Q: What does PBEsol give for Zn at the Co position in cubic cobalt disilicide (CoSi2) (Fm-3m, no. 225) (remark: not checked against measurements)?
A: The formation energy relative to that of Zn's most stable site (extreme Co-rich limit, where a native defect costs no energy) is 0.27 eV, the formation energy relative to that of Zn's most stable site (extreme Si-rich limit, where a native defect costs no energy) is 0.00 eV and the formation energy relative to that of Zn's most stable site (chemical potentials midway between their two extremes) is 0.00 eV.

Q: What does PBEsol give for Zn at the Ni position in orthorhombic nickel monosilicide (NiSi) (Pnma, no. 62) (remark: not checked against measurements)?
A: The formation energy relative to that of Zn's most stable site (extreme Ni-rich limit, where a native defect costs no energy) is 2.99 eV, the formation energy relative to that of Zn's most stable site (extreme Si-rich limit, where a native defect costs no energy) is 0.00 eV and the formation energy relative to that of Zn's most stable site (chemical potentials midway between their two extremes) is 0.92 eV.